Calculated properties

UAsS (I4/mmm) by r2SCAN (remark: doubtful; without LO-TO splitting) → maximum zone-center phonon frequency (no LO-TO splitting) 252 1/cm
KScTe4 (P4/nbm), on the lattice of KGdTe4 by HSE06 → calculated minimum direct band gap 1.406 eV
Pt2In (P63/mmc), +2% biaxial strain in the (0001) plane, other dimensions held by HSE06 → density of states within about 0.2 eV of the Fermi energy 0.241 states/eV per atom, strain-induced change in total energy 19.15 meV per atom, mean in-plane stress (negative in compression) 8.577 GPa
CaCoNiSi2 (I-4m2) by r2SCAN → lattice constant a 3.887 Å, unit cell dimension c 9.856 Å, mass per unit volume 4.769 g/cm3, avg. NN distance r_NN 2.427 Å
Mg2CdZnO4 (Pm), +0.8% uniaxial strain along [100] by PBEsol → strain-induced change in total energy 0.226 meV per atom, uniaxial tensile stress (negative in compression) 0.812 GPa
dimanganese trioxide (R-3), -2% biaxial strain in the (0001) plane by PBEsol (remark: without LO-TO splitting) → maximum zone-center phonon frequency (no LO-TO splitting) 609 1/cm
Ba2LaIrO6 (C2/m), +0.5% biaxial strain in the (001) plane by PBEsol → V/N 15.5 Å³ per atom
HgCd6S3Se4 (R3m) by PBEsol → ΔE_f -0.42 eV atom⁻¹
Sr2AuHg3 (Imm2) by r2SCAN → V/N 28.0 Å³ per atom
IrTeF (P3m1) by LDA (remark: doubtful: it relaxed to a cell whose proportions differ from the given one's by over 8%) → direction-averaged hole mass m_h (harmonic mean) 0.245 mₑ, modulus of rigidity (Hill average) 28.30 GPa, modulus of elasticity (Hill average) 76.08 GPa, C11 186.0 GPa, C12 84.94 GPa
Cr4Mo3 (C2/m) by BEEF-vdW → density of states within about 0.2 eV of the Fermi energy 0.770 states/eV per atom
NaAgBaFeV2O8 (P3m1), +1% biaxial strain in the (0001) plane by PBEsol → strain-induced change in total energy 1.468 meV per atom, mean in-plane stress (negative in compression) 2.040 GPa